Computed values

Interstitial B in Rh (space group Fm-3m) (most stable site, B next to 6 Rh) was studied in r²SCAN, where its minimum B-Rh distance equals 2.03 Å and its distance from B to the nearest ideal Rh lattice site equals 1.90 Å.